According to PBEsol on HSE06 geometries, silicon on the zirconium site next to nitrogen on the oxygen site (Si(Zr)–N(O)) in monoclinic ZrO₂ (charge 0, spin 1/2, on the O site with 4 Zr at a mean 2.21 Å, about C1 symmetry, nucleus: Zr with 6 O at 2.00 to 2.27 Å and 1 N at 2.86 Å, 2.86 Å from the atom with the most spin) (remark: this charge is never the stable one; the isotropic part lacks core polarization) has a ⁹¹Zr anisotropic hyperfine coupling constant b (A∥ = a + 2b) of -1.27 MHz.